First-principles data

* ZrZnSi in P-6m2: DFT-r2SCAN L* 76, colour parameter a* 1, b* value 0.00, C* 1